Simulation summary

epsilon-Cu3Sn (Pmmn); r2SCAN+rVV10; net moment 0.00 μB/atom
BaMn₂Sn₂ (I4/mmm, No. 139); r2SCAN; net moment 0.00 μB/atom
KMg₄(PO₄)₃ (Pnnm, No. 58); r2SCAN; net moment 0.00 μB/atom
NaPb₂LaSnSe₅ (R3m, No. 160); r2SCAN; net moment 0.00 μB/atom
Tl₂TiO₃ (Pnma, No. 62); r2SCAN+rVV10; net moment 0.00 μB/atom
Cs₃Cu₅O₄ (P2₁, No. 4); r2SCAN+U; net moment 0.00 μB/atom
Pb3Sb4O9 (R-3m); HSE06; net moment 0.00 μB/atom
Mg2Hg2Te3I2 (I-4m2); r2SCAN+rVV10; net moment 0.00 μB/atom
Rb₂NiF₅ (P4/mmm, No. 123); r2SCAN+U; net moment 0.00 μB/atom
In₃Ir₅S₁₂ (Cc, No. 9); r2SCAN+rVV10; net moment 0.00 μB/atom
Sn3SbTe2 (Immm); r2SCAN+rVV10; net moment 0.00 μB/atom
Ba₆Cu₃Sn₃SbSe₁₆ (R3c, No. 161); HSE06; net moment 0.00 μB/atom
wurtzite LiCl; r2SCAN; net moment 0.00 μB/atom
Co₂Ni₆Zn (Immm, No. 71); r2SCAN; net moment 0.81 μB/atom
RuSb2As2 (P21/c); r2SCAN+rVV10; net moment 0.00 μB/atom
Ba₂AsF₇ (P2₁/c, No. 14); r2SCAN+rVV10; net moment 0.00 μB/atom